revPBE gives PtSe2 (space group P-3m1) (remark: it relaxed far from the starting structure; without LO-TO splitting) a highest zone-center phonon of 220 cm-1.
DFT (PBE) predicts that beryllonite (NaBePO4) has a lattice constant a of 8.237 Å, a lattice constant b of 7.909 Å, a lattice constant c of 16.549 Å and a cell angle β of 119.76 degrees.